DFT results

## C16H13IN2S [P-1]
r²SCAN+rVV10 results
electrons per atom (filled shells, C 2p): 2.8
band centre from the valence band top (filled shells, C 2p): -5.36 eV
electrons per atom (filled shells, H 1s): 0.7
band centre from the valence band top (filled shells, H 1s): -6.48 eV
electrons per atom (filled shells, N 2p): 2.9
band centre from the valence band top (filled shells, N 2p): -6.92 eV

## C28H10F10 [P-1]
r²SCAN+rVV10 results
electrons per atom (filled shells, C 2p): 2.6
band centre from the valence band top (filled shells, C 2p): -5.24 eV
electrons per atom (filled shells, H 1s): 0.7
band centre from the valence band top (filled shells, H 1s): -5.93 eV
electrons per atom (filled shells, F 2p): 5.1
band centre from the valence band top (filled shells, F 2p): -6.87 eV

## LaPt2Zn9 [I41/amd]
r²SCAN results
electrons per atom (filled shells, La 5d): 3.0
band centre from the Fermi level (filled shells, La 5d): -2.33 eV
electrons per atom (filled shells, La 4f): 0.2
band centre from the Fermi level (filled shells, La 4f): -1.49 eV
electrons per atom (filled shells, Pt 5d): 9.3
band centre from the Fermi level (filled shells, Pt 5d): -3.51 eV

## Y2Sc3Pt4 [P21/c]
r²SCAN results
electrons per atom (filled shells, Y 4d): 2.0
band centre from the Fermi level (filled shells, Y 4d): -2.80 eV
electrons per atom (filled shells, Sc 3d): 1.8
band centre from the Fermi level (filled shells, Sc 3d): -2.63 eV
electrons per atom (filled shells, Pt 5d): 9.0
band centre from the Fermi level (filled shells, Pt 5d): -3.78 eV